Calculated properties

Crystal, Space group, Functional, Density of states within about 0.4 eV of the Fermi level [states/eV per atom], Spin polarisation near the Fermi level [%], Largest spin moment on one atom [μB]
CoCuPt8, Cmmm, LDA, 1.462, -14.81, 1.772
Mg2Sc2Co, I4/mmm, SOGGA11, 0.660, 0.55, 0.735